First-principles data

Task: estimate the DFT-r2SCAN result for PbO (Pnma).
Answer: optical dielectric constant 6.66

Q: What does DFT-r2SCAN give for Na7(HPO4)2(PO4) (Pmn2_1)?
A: The optical dielectric constant is 2.17, the lowest Γ-point optical vibrational wavenumber is -62 cm⁻¹ and the highest phonon frequency at Γ with the non-analytical term correction is 3235 cm⁻¹.

Q: What does DFT-r2SCAN give for BaTi2O5 (C2/m)?
A: The optical dielectric constant is 5.10.

Q: What does DFT-r2SCAN give for K3Na(SO4)2 (P-3m1)?
A: The optical dielectric constant is 2.30.

Q: What does DFT-r2SCAN give for inverse perovskite LiSrF3?
A: The optical dielectric constant is 2.33, the minimum optical vibrational frequency is 119 cm⁻¹ and the highest phonon frequency at Γ with the non-analytical term correction is 587 cm⁻¹.

Task: estimate the DFT-r2SCAN result for Bi(BF4)F2 (P1).
Answer: optical dielectric constant 2.51, lowest Γ-point optical vibrational wavenumber 72 cm⁻¹, highest phonon frequency at Γ with the non-analytical term correction 1209 cm⁻¹, total hyperbolic bandwidth 557 cm⁻¹ and frequency of the softest polar mode 72 cm⁻¹

Measurements on CdP2 (tetragonal) find an electronic permittivity of 7.7 (single crystal, along c, 300 K, infrared reflectivity oscillator fit).
Task: estimate the DFT-r2SCAN result for β-CdP2.
Answer: optical dielectric constant 8.91, lowest Γ-point optical vibrational wavenumber 40 cm⁻¹ and highest phonon frequency at Γ with the non-analytical term correction 468 cm⁻¹

Q: What does DFT-HSE06 give for bismoclite (BiOCl) (P4/nmm)?
A: The optical dielectric constant is 4.91, the lowest Γ-point optical vibrational wavenumber is 62 cm⁻¹ and the highest phonon frequency at Γ with the non-analytical term correction is 554 cm⁻¹.

Q: What does DFT-r2SCAN give for Ca2Nb2O7 (Cc)?
A: The optical dielectric constant is 4.68, the lowest Γ-point optical vibrational wavenumber is 45 cm⁻¹, the highest phonon frequency at Γ with the non-analytical term correction is 913 cm⁻¹, the mean infrared-active phonon frequency is 70 cm⁻¹ and the ionic contribution to the static dielectric constant is 94.8.

Task: estimate the DFT-r2SCAN result for K2PdTe2 (Immm).
Answer: optical dielectric constant 7.06

Task: estimate the DFT-r2SCAN result for Sr2H2IBr (P4mm).
Answer: optical dielectric constant 3.86

Q: What does DFT-r2SCAN give for NaLi2AlF6 (R-3)?
A: The optical dielectric constant is 1.88.